First-principles data

PBEsol at r2SCAN's lattice run on GaN (gallium nitride), B–As defect pair (B_Ga–As_N), C1-symmetric defect with net charge +2 finished: mean B–N distance (defect B to 3 N neighbours) = 1.544 Å
PBEsol at r2SCAN's lattice run on cubic boron nitride, antisite B on the N sublattice, trigonal C_3v center, charge q = +4 finished: mean B–N distance (defect B to 3 N neighbours) = 1.582 Å
r2SCAN meta-GGA run on wurtzite AlN (P63mc), B on Al's site next to B on Al's site, charge +1, C1 symmetry finished: mean B–N distance over 3 neighbors of the defect B with the shorter nearest-N distance = 1.528 Å, average B–N bond length (3 bonds) for the defect B atom farther from its nearest N = 1.637 Å, net integrated spin magnetization = 1 μ_B